Computed values

According to LDA, cubic IrCoGe2 (space group Fm-3m, #225) has a magnetic moment of 0.31 μB per atom.

According to MACE-MPA-0 (machine-learned potential), the (110) surface of WVO4 (space group I41md) (9.4 Å film) has an E_surf of 1.17 J/m².